Calculated properties

Within rVV10, C3H5Cl5NNb (#33) is found to have a minimum optical phonon frequency ω_min at the Γ point (imaginary modes negative) of 23.94 1/cm.
Within PET-OMat-S (machine-learned potential), the Mo-Re compound Mo4Re (#87) is found to have a minimum optical phonon frequency ω_min at the Γ point (imaginary modes negative) of 103.3 1/cm.
Within DFT (PBEsol), ordered PdNiSn0.5Ge0.5 (#12) is found to have a minimum optical phonon frequency ω_min at the Γ point (imaginary modes negative) of 55.97 1/cm.
Within DFT (PBEsol), Sc4GaC2Pb (#187) is found to have a minimum optical phonon frequency ω_min at the Γ point (imaginary modes negative) of 52.32 1/cm.
Within MACE-MPA-0 (machine-learned potential), the Nb-Ta-Mo compound Nb4Ta3Mo2 (#164) is found to have a minimum optical phonon frequency ω_min at the Γ point (imaginary modes negative) of 82.99 1/cm.
C26H17F2NO4 (P-1) (at 4 GPa) was studied in r2SCAN+D3(BJ), where its minimum optical phonon frequency ω_min at the Γ point (imaginary modes negative) equals 43.19 1/cm.
Within SevenNet-l3i5+D3(BJ) (machine-learned potential), CCl3F3Si (#12) (P = 1 GPa) is found to have a minimum optical phonon frequency ω_min at the Γ point (imaginary modes negative) of 31.03 1/cm.
Within rVV10, MgNi5 (Cmmm) is found to have a minimum optical phonon frequency ω_min at the Γ point (imaginary modes negative) of 158.8 1/cm.
SiHBr3 (P63) was studied in rVV10, where its minimum optical phonon frequency ω_min at the Γ point (imaginary modes negative) equals 35.35 1/cm.
Ti3Cu2In3 (P-62m) was studied in DFT (PBEsol), where its minimum optical phonon frequency ω_min at the Γ point (imaginary modes negative) equals 86.13 1/cm.
Within HSE06 hybrid DFT, the Hf-Zn-Bi compound Hf6ZnBi2 (#189) is found to have a minimum optical phonon frequency ω_min at the Γ point (imaginary modes negative) of 76.57 1/cm.
Within PET-OMAD-S (machine-learned potential), calcium lanthanum gold selenide (Ca2LaAuSe4) (#65) is found to have a minimum optical phonon frequency ω_min at the Γ point (imaginary modes negative) of -45.50 1/cm.
the Ni-Ag compound Ni7Ag2 (#189) was studied in DFT (PBEsol), where its minimum optical phonon frequency ω_min at the Γ point (imaginary modes negative) equals 20.71 1/cm.
Within SevenNet-l3i5 (machine-learned potential), magnesium tantalum oxide (Mg4Ta2O9) (#150) is found to have a minimum optical phonon frequency ω_min at the Γ point (imaginary modes negative) of 49.83 1/cm.
barium tantalum titanium oxide (Ba3TaTi2O9) (#164) was studied in MACE-MPA-0 (machine-learned potential), where its minimum optical phonon frequency ω_min at the Γ point (imaginary modes negative) equals 94.72 1/cm.
KAlSe2 (I4/mcm) was studied in optPBE-vdW, where its minimum optical phonon frequency ω_min at the Γ point (imaginary modes negative) equals 78.87 1/cm.
Au2CuSn (Fm-3m) was studied in DFT (PBEsol), where its minimum optical phonon frequency ω_min at the Γ point (imaginary modes negative) equals 81.14 1/cm.
Ta3VC2P2 (#164) was studied in PET-MAD-S 1.6 (machine-learned potential), where its minimum optical phonon frequency ω_min at the Γ point (imaginary modes negative) equals 53.46 1/cm.
C6H9TlF3NO (#14) was studied in rVV10, where its minimum optical phonon frequency ω_min at the Γ point (imaginary modes negative) equals 17.57 1/cm.
Within PET-OMat-S (machine-learned potential), the Ti-Ru-Rh-Al compound TiRu2RhAl2 (#99) is found to have a minimum optical phonon frequency ω_min at the Γ point (imaginary modes negative) of 113.3 1/cm.
ordered Hg0.375Mg0.625S0.875Se0.125 (#156) was studied in PET-MAD-S 1.6 (machine-learned potential), where its minimum optical phonon frequency ω_min at the Γ point (imaginary modes negative) equals 17.58 1/cm.
ordered Mg0.25Cd0.25Zn0.5Se (#121) was studied in DFT (PBEsol), where its minimum optical phonon frequency ω_min at the Γ point (imaginary modes negative) equals 54.96 1/cm.
Within PET-OMAD-S (machine-learned potential), the Cu-Zn-Al compound Cu5Zn4Al (#123) is found to have a minimum optical phonon frequency ω_min at the Γ point (imaginary modes negative) of 70.63 1/cm.
barium lead zirconium oxide (BaPb5ZrO8) (#71) was studied in MACE-MPA-0 (machine-learned potential), where its minimum optical phonon frequency ω_min at the Γ point (imaginary modes negative) equals -216.5 1/cm.